Formula, Space group, System, Method, Remark, Energy of the first plasmon for the polarisation of highest conductivity or averaged over polarisations [eV]
Sr4Ni3H12, Im-3m, -, "r2SCAN, for the best-conducting or the mean polarisation", -, 1.96
Rb6K6WO6, R-3, -, "r2SCAN, for the best-conducting or the mean polarisation", -, 2.05
Hf7Ge2N10, P-3m1, -, "r2SCAN, for the best-conducting or the mean polarisation", -, 2.79
Mg2Au, P6_222, -, "r2SCAN, for the best-conducting or the mean polarisation", -, 9.92
MgTi2Ta2N6, C2, -, "r2SCAN, for the best-conducting or the mean polarisation", -, 1.71
Mg2GaTi9N12, P-3m1, -, "r2SCAN, for the best-conducting or the mean polarisation", -, 2.00
LiSr2Ge6, Amm2, -, "r2SCAN, for the best-conducting or the mean polarisation", above a zero of ε1 at 4.26 eV that is too damped to count, 14.16
W2MoO7F2, C2, -, "r2SCAN, for the best-conducting or the mean polarisation", -, 2.20
AgCuZnAlSe4, I-4, -, "r2SCAN+rVV10, for the best-conducting or the mean polarisation", above a zero of ε1 at 1.30 eV that is too damped to count, 15.83
Bi7Ga2O11, Aem2, "wavelength: 555, thickness: 200", "r2SCAN, for the best-conducting or the mean polarisation", -, 1.02
Sc2Ti2N3, C2/m, -, "r2SCAN, for the best-conducting or the mean polarisation", above a zero of ε1 at 1.63 eV that is too damped to count, 13.57
MgHf3CN3, Pm-3m, -, "r2SCAN, for the best-conducting or the mean polarisation", -, 1.68